DFT results

[HSE06] Ge (germanium), oxygen interstitial defect next to nitrogen on a lattice site (Oᵢ–N_Ge), q=0, S=1/2, approx. C1, expt. lattice: net spin on all the Ge atoms = 0.90 electrons, net spin on all the N atoms = 0.10 electrons, net spin on all the O atoms = 0.01 electrons
[r2SCAN on HSE06 geometries] argutite (germanium dioxide), zinc incorporated on the germanium sublattice (ZnGe), charge -1, spin 1/2, about D2h symmetry: net spin on all the Ge atoms = -0.02 electrons, net spin on all the O atoms = 0.83 electrons, net spin on all the Zn atoms = 0.19 electrons
[r2SCAN on HSE06 geometries] zinc-blende SiGe, technetium incorporated on the silicon sublattice (TcSi), an ordered alloy, charge 0, spin 1/2, about D2d symmetry: net spin on all the Ge atoms = -0.09 electrons, net spin on all the Si atoms = 0.09 electrons, net spin on all the Tc atoms = 1.00 electrons